First-principles data

Ni3Pd2PtFe4 (P4mm), (110) facet, slab thickness = 7.4 Å / PBEsol / net magnetization 1.44 μB/atom
ReWS4 (Pmmn) / r²SCAN+rVV10 / electronic density of states near the Fermi level (within about 0.4 eV) 0.387 states/eV per atom
rubidium nickel tribromide (RbNiBr3) (P63/mmc), (10-10) facet, slab thickness = 6.3 Å / WC (remark: not the ground state) / largest atomic spin magnetic moment 1.380 Bohr magnetons
Sn2Si5CGe6 (P1), neutral C antisite on the Ge site (site 5 of 6), 28-atom supercell, elemental reference states / LDA (remark: doubtful: it includes the strain energy of another functional's geometry) / energy of formation 2.39 eV
Sc2LaO4 (Fd-3m), neutral Sc antisite on the La site, 56-atom supercell, elemental reference states / SevenNet-0 (machine-learned potential) / energy of formation -0.26 eV
NbO2I (Pnma), 2D sheet, 1 monolayer / LDA / ionization potential 5.84 eV
SnIrSe (P21/c), (100) facet, slab thickness = 11.8 Å / N12-SX / ionization potential 4.19 eV
Ti2CoGa (P4/mmm), Ru substituting for Co, 1 in 8 / MACE-MPA-0 (machine-learned potential) / energy of substitution -0.39 eV
Al2Ni (I4/mmm), (100) facet, slab thickness = 10.0 Å / LDA / calculated electronic band gap 0.00 eV
MgSc2Hf (R-3m), (11-20) surface, 11.1 Å film / optPBE-vdW / WF 3.39 eV
pyrite-type iridium dioxide, substitutional Br on the O site, 6.25% Br-doped / HSE06 / electronic density of states near the Fermi level (within about 0.4 eV) 0.452 states/eV per atom
Cd2Mg2SeTe3 (Pmm2), neutral missing Te atom (site 2 of 2), calculated in a cell of 32 atoms / HSE06 / calculated largest gap near E_F 2.281 eV / calculated E_LUMO − E_HOMO 2.281 eV
CaYPd4Ga2 (P-6m2) / MN12-SX / electronic density of states near the Fermi level (within about 0.4 eV) 0.371 states/eV per atom
CuNb5 (P4/mmm) / PBEsol / mean atomic volume 16.5 Å^3/atom
AuCaSrSi3 (Fmmm), substitutional Sb on the Si site (site 1 of 2), substituted fraction x = 1/12 / r²SCAN+SOC / electronic density of states near the Fermi level (within about 0.4 eV) 0.230 states/eV per atom
Al2PtBa (Cmcm), (001) facet, slab thickness = 11.0 Å / r²SCAN+SOC / electronic density of states near the Fermi level (within about 0.2 eV) 0.598 states/eV per atom
Mo2TiSe2Te4 (P3m1) / M06-SX / calculated E_LUMO − E_HOMO 0.031 eV
CsRbNa2S2 (P4mm), neutral S vacancy (site 1 of 2), 48-atom cell, from the pure elements / PBEsol / energy of formation 4.05 eV
KPbBi (P63mc), (10-10) surface, 4.0 Å film / r2SCAN / ionization potential 4.15 eV
NbSiC2 (Pmn21), (100) facet, slab thickness = 9.5 Å / r²SCAN+D3(BJ)-ATM / electronic density of states near the Fermi level (within about 0.2 eV) 0.265 states/eV per atom
Y2NiPdAs2 (Pmc21) / SevenNet-l3i5 (machine-learned potential) / polycrystalline shear modulus in the Voigt-Reuss-Hill approximation 35.06 GPa / E_VRH 94.06 GPa / highest Gamma-point phonon wavenumber of the calculated cell 242.3 1/cm / ν_VRH 0.341 / longitudinal wave speed c_L in a polycrystal 4.560 km/s / polycrystalline shear wave velocity 2.238 km/s
Ca3Ir2Ge4 (C2/m), (010) surface, 8.6 Å film / HSE06 / electronic density of states near the Fermi level (within about 0.2 eV) 0.283 states/eV per atom
AlInScY (F-43m), (110) facet, slab thickness = 5.0 Å / r2SCAN / electronic density of states near the Fermi level (within about 0.2 eV) 0.925 states/eV per atom
SnGeBi4Se8 (Cm), 2D sheet, 2L / HSEsol / calculated electronic band gap 0.00 eV
Zr3B4 (Immm), neutral interstitial H atom, in the boron-rich limit, using a cell of 35 atoms / PBEsol / energy of formation -0.81 eV
Cu3Au5 (P4/mmm), substitutional Ag on the Cu site (site 1 of 2), 8.33% Ag-doped / r2SCAN / electronic density of states near the Fermi level (within about 0.4 eV) 0.269 states/eV per atom
trisodium bismuthide (Na3Bi) (P-3c1), (0001) facet, slab thickness = 14.4 Å / LDA (remark: doubtful: it includes the strain energy of another functional's geometry) / surface energy per unit area 0.32 J m-2
Zn3Cu2Ni (P-3m1), substitutional Ag on the Cu site (site 3 of 3), substituted fraction x = 1/12 / HSE12s / electronic density of states near the Fermi level (within about 0.4 eV) 0.258 states/eV per atom
4H-niobium(IV) selenide (P-6m2), substitutional As on the Se site (site 4 of 4), substituted fraction x = 1/24 / LDA / electronic density of states near the Fermi level (within about 0.4 eV) 0.748 states/eV per atom
MoNbTaP3 (Amm2), substitutional Hf on the Nb site, substituted fraction x = 1/5 / r2SCAN / cell length a 3.279 angstrom / b 3.298 angstrom / lattice parameter c 17.21 angstrom / average distance from the impurity site to the 6 nearest atoms 2.563 angstrom / relative variation of the volume per atom 0.764 %
Hg3CdS2Te2 (R3m), (11-20) facet, slab thickness = 6.6 Å / PBEsol / ionization potential 5.30 eV
In7Cu3 (Im-3m), neutral Cu antisite on the In site (4-fold site), in the copper-rich limit, using a cell of 40 atoms / PET-OMat-S (machine-learned potential) / energy of formation 0.62 eV